DFT results

compound & space group & case & functional & remark & trap level E$_{t}$ − E$_{v}$ (+/0) [eV] & trap depth E$_{c}$ − E$_{t}$ (+/0) [eV] \\
\hline
monoclinic HfO2 & P21/c & interstitial H next to interstitial N, net spin 1 μB at charge +1 and 0 μB at charge 0, in a metastable form at charge 0 & r²SCAN & one charge is never the lowest (negative U); this method missed its lab check & 1.42 & 3.17 \\